Simulation summary

[r2SCAN] orthorhombic palladium monosilicide (No. 62), rearranged defect that replaces one Si with N (remark: not checked against measurements; may depend on the cell's size): formation energy relative to that of off-center N on Si's site = -0.59 eV